Calculated properties

Compound, Symmetry, System, Theory, Remark, Result
"F_i defect in amorphous Ga-Zn oxide, cation ratio Ga:Zn = 1:5", -, "fluoride site at q = -1, F–Zn bond lengths 2.02, 2.04 and 2.37 Å, E_F at the CBM, referenced to ½F₂", HSE06, a learned potential made the glass; not checked against measurements; one site in one model; includes a lasting rearrangement of the glass, formation energy (charge -1) -3.42 eV
clean Ru(0001), -, "surface Ru atom (bonded to 9 Ru, and to N and Ti of the adsorbate; 0.2 Å above the adsorbate-free surface's top heavy atom) beside intact adsorbed Ti(NMe2)4, θ = 0.99 nm⁻²", PBEsol ΔSCF on r2SCAN+rVV10 geometries, "its lab check passed, but had no case like this", "core-level Ru 3d5/2 binding energy (from the Fermi level, calibrated to one measured line) 279.83 eV; core-level Ru 3d5/2 binding-energy shift (relative to the substrate's own line) -0.17 eV"
amorphous indium gallium zinc oxide with an atomic ratio of In:Ga:Zn = 1:1:4, -, "O atom (bonded to 1 Ga and 3 Zn; 2.90 Å from the defect) at an O vacancy (charge 0; the missing O was bonded to 1 In and 3 Zn; nearest metals Zn at 1.5 Å, Zn at 1.7 Å, In at 1.9 Å, Zn at 2.5 Å and Zn at 3.6 Å)", r²SCAN, not checked against measurements; a learned potential made the glass; with the core hole its sign may differ, initial-state O 1s binding-energy shift (relative to its element's mean in the defect-free film) 0.07 eV; initial-state O 1s binding-energy shift (relative to the same atom without the defect) -0.03 eV
amorphous indium gallium zinc oxide with an atomic ratio of In:Ga:Zn = 1:3:6, -, "H atom (neighbours In at 1.78 Å (which has 4 O), Zn at 1.89 Å (3 O); nearest O at 2.44 and 2.50 Å) at an O vacancy holding one H (charge 0; as H on metal; the missing O was bonded to 2 In, 1 Ga and 1 Zn; nearest metals In at 1.9 Å, Zn at 2.0 Å, Ga at 2.6 Å, In at 2.6 Å and Zn at 3.0 Å)", LAK on r2SCAN geometries, a learned potential made the glass; this form is never the stable one in HSE06, net s spin on the atom (in its PAW sphere) 0.004 electrons
2 Ta atoms clustered on an α-cristobalite SiO₂(101) surface having 4.9 single surface hydroxyls (one OH per Si) per nm², -, unreacted with the surface, PBEsol, the same calculation in r2SCAN+rVV10 missed its lab check; may include a change of the surface itself; rests on an intact structure that is metastable against reacting with the surface, energy of the heaped or upright form less the flat-lying form 0.69 eV
"Si(100)-(2×1), with one H on each dimer atom", -, "band of the twist of CH2 bonded to two C (mixed with the twist of CH2 bonded to C and Si; one mode per cell) at the reacting site after the step Si-H* + Si(nPr)Cl3 → Si-Si(nPr)Cl2* + HCl, 1.2 nm² cell", PBEsol, "not checked against measurements; the product may have lower forms; rough, from few k-points", "infrared intensity (per cell, summed over both in-plane directions) 1.7 km/mol"
pristine (0001) facet of alpha-Al₂O₃, -, "band of the antisymmetric Si-C stretch of CH3 bonded to Si (mixed with the rock of CH3 bonded to Si; one mode per cell) at the reacting site after the step SiMe3(NMe2) → SiMe3* + NMe2*, cell area 1.4 nm²", r2SCAN+rVV10, the product may have lower forms, mean length of the stretching bonds 1.863 Å; Cartesian force constant between the bond's two atoms (along the bond) 14.8 eV/Å²; share of the named motion in the band 43 %
the gas-phase reaction LaCp2(NCO) → LaCp2 + NCO, -, -, ωB97M(2)//PBE0-D3(BJ), not checked against measurements, bond dissociation enthalpy at 298 K 513.9 kJ/mol
the gas-phase dissociative ionization e⁻ + Si(nPr)(OMe)3 → Si(OMe)3⁺ + nPr + 2 e⁻, -, -, ωB97M-V//ωB97X-D3(BJ), not checked against measurements, thermochemical threshold energy at 0 K 10.03 eV
aqueous [In(C₆H₅O₇)(OH)(H₂O)₂]⁻ ion, -, "octahedral, singlet, ligand bound by 1 alcohol OH and 2 carboxyl O, protonated at coordinated alcohol O; ligand, in any protonation state: citrate", B3LYP-D4/C-PCM with 12 explicit outer waters, -, mean bond length from In to the ligand's carboxyl O 2.198 Å; mean bond length from In to the ligand's alcohol OH 2.243 Å; mean bond length from In to hydroxide 2.086 Å; mean bond length from In to water 2.202 Å; number of hydrogen bonds donated to the outer waters 4; number of hydrogen bonds accepted from the outer waters 10
zircon-type HfSiO₄, -, "B substitutional on O, chemical potentials referenced to the elemental phases", HSE06, not checked against measurements, formation energy with Fermi level at valence band top (charge -2) 19.94 eV; formation energy with Fermi level at valence band top (charge -3) 25.68 eV
Al-terminated γ-TiAl(110) surface with one topmost-layer Al atom replaced by In, -, hkl relative to the axes of the 4-atom unit cell, rev-vdW-DF2, this method missed its lab check on pure metals, "substitution energy (In taken from gaseous InH3 minus 3/2 H2, Al returned to solid Al) -2.18 eV; segregation energy (from the like site 5.5 Å deep, negative if this site is favored) -0.67 eV"
gaseous GeH3(NH2), -, name: aminogermane, CCSD(T)//ωB97X-D3(BJ), not checked against measurements, vertical ionization energy 9.84 eV; adiabatic ionization energy 9.12 eV
Ga-Zn-O in the amorphous phase (Ga:Zn at. ratio 1:1), -, "O atom (bonded to 1 Ga and 2 Zn at 1.76 to 1.97 Å), quenched sample no. 2, free of defects", HSE06 on r2SCAN geometries, such values missed their lab check; a learned potential made the glass, quadrupole coupling C_Q of ¹⁷O 4.54 MHz
C11b MoSi₂ with Cu substituted on Mo sites at the (112)[1-10] symmetric tilt grain boundary, -, A = 0.82 nm² per solute, r²SCAN, not checked against measurements, Rice-Wang change in the work of separation per solute atom (negative if embrittling) (solute at its most stable site on either fracture surface) -2.11 eV; change in the work of separation per area (solute at its most stable site on either fracture surface) -0.41 J/m²; free-surface segregation energy from a substitutional site in bulk MoSi2 (negative if bound) (solute at its most stable site on either fracture surface) -2.76 eV
"O-covered Ir(111) (0.25 ML, fcc sites, 2×2)", -, "Al atom (bonded to 3 C, and to O of the surface) of intact adsorbed AlEt3, θ = 0.98 nm⁻²", r2SCAN ΔSCF on r2SCAN+rVV10 geometries, "not checked against measurements; at best metastable, as a reacted form is lower", "core-level Al 2p3/2 binding-energy shift (relative to Al bonded to 3 C in gaseous AlEt3, after adding the adsorbate-free surface's work function) -1.67 eV; initial-state part of the Al 2p3/2 shift (relative to Al bonded to 3 C in gaseous AlEt3, after adding the adsorbate-free surface's work function) 0.52 eV; final-state (screening) part of the Al 2p3/2 shift (relative to Al bonded to 3 C in gaseous AlEt3, after adding the adsorbate-free surface's work function) -2.19 eV"
"hydroxylated monoclinic HfO2(-111), with 2.3 terminal OH and 2.3 bridging OH per nm²", -, surface O atom (bonded to H and 2 Hf; donating an H bond to O; 0.6 Å below the surface's top heavy atom; one of 3 alike), r2SCAN+rVV10, -, bond length O-H 0.99 Å; shortest bond length O-Hf 2.12 Å; longest bond length O-Hf 2.17 Å; hydrogen-bond length from H to its acceptor (donated to O) 1.74 Å
In-Ga-O in the amorphous phase (In:Ga at. ratio 1:1), -, "In atom (bonded to 6 O at 2.00 to 2.40 Å), quenched sample no. 4, free of defects", HSE06 on r2SCAN geometries, "such values missed their lab check, which had only other elements; a learned potential made the glass", quadrupole coupling C_Q of ¹¹⁵In -402 MHz
the gas-phase oxidative addition W(CO)5 + SiH4 → WH(SiH3)(CO)5, -, -, ωB97X-D3(BJ), -, Hirshfeld charge on the W in the first reactant 0.13 e; Si-H distance (reacting bond in the second reactant) 1.48 Å; Si-H Mayer bond order (reacting bond in the second reactant) 0.96; Hirshfeld charge on the Si in the second reactant 0.29 e
bare RuAl(110), -, "surface Ru atom (bonded to 6 Al and 4 Ru, and to C and O of the adsorbate; 0.1 Å above the adsorbate-free surface's top heavy atom) beside reacted HCOOH (split into CHO2 (on Al and Ru) and H (on Ru)), coverage 1.00 per nm²", r2SCAN ΔSCF on r2SCAN+rVV10 geometries, "its lab check passed, but had no case like this; other products may be lower", core-level Ru 3d5/2 binding-energy shift (relative to the substrate's own line) 0.07 eV; initial-state part of the Ru 3d5/2 shift (relative to the substrate's own line) 0.13 eV; final-state (screening) part of the Ru 3d5/2 shift (relative to the substrate's own line) -0.06 eV
intermediate in the aqueous cleavage of the Si-O bond of Si(OH)3-OHf(OH)3 (a cluster model of a silicate of Hf) by H3PO4, -, "3 further explicit waters, etchant at 1 mol/L, associative path; at this point: adduct", ωB97M-V/SMD//B3LYP-D4, -, Si-O Wiberg bond order (bond to the leaving group) 0.46; intrinsic atomic orbital charge on the central Si 1.89 e; intrinsic atomic orbital charge on the leaving O -0.82 e
gaseous TiCl3(NHtBu), -, name: (tert-butylamido)trichlorotitanium, binary-encounter-Bethe (BEB) theory on Hartree-Fock orbitals with an ωB97M-V threshold, not checked against measurements; Hartree-Fock's electronic state may differ from DFT's, "electron-impact ionization rate coefficient (Maxwellian electrons, kT = 2 eV) 3.2e-16 m³/s; electron-impact ionization rate coefficient (Maxwellian electrons, kT = 3 eV) 3.3e-15 m³/s; electron-impact ionization rate coefficient (Maxwellian electrons, kT = 5 eV) 2.6e-14 m³/s; electron-impact ionization rate coefficient (Maxwellian electrons, kT = 10 eV) 1.5e-13 m³/s"
wurtzite GaN, P63mc, "As on N's site next to F on N's site, in its lowest form at each charge", HSE06, not checked against measurements, change in formation energy at a hydrostatic volume change of -1.5% (charge 0) 425 meV; change in formation energy at a hydrostatic volume change of +1.5% (charge 0) -417 meV; change in formation energy at -2% biaxial strain in the (001) plane (charge 0) 669 meV; change in formation energy at +2% biaxial strain in the (001) plane (charge 0) -724 meV; change in formation energy at -1% strain under uniaxial stress along [100] in the most favourable orientation (charge 0) 12 meV; change in formation energy at +1% strain under uniaxial stress along [100] in the most favourable orientation (charge 0) -194 meV
cassiterite (SnO₂), -, "F-N pair (F_O–N_O), charge 0, atom: F with 3 Sn at 2.11 to 2.27 Å and 1 N at 2.68 Å, part of the defect", HSE06 ΔSCF on r2SCAN geometries, "such values missed their lab check, which had only other elements", core-level F 1s binding-energy shift (relative to F on O's site at charge +1) -0.72 eV